cubic In (Im-3m)
functional: RPBE
density of states within about 0.2 eV of the Fermi level: 0.485 states/eV per atom
mean Fermi velocity: 14.25 10⁵ m/s

hexagonal close-packed Ir, -3% biaxial strain in the (11-20) plane
functional: GGA-PBEsol
density of states within about 0.2 eV of the Fermi level: 1.217 states/eV per atom